Calculated properties

Crystal	Symmetry	Method	Remark	Electron effective mass [electron masses]
Ag3Br2I	I4/mmm, tetragonal	PBE+D3	doubtful	0.34
SiGeS2Se2	P1, triclinic	PBEsol	-	0.51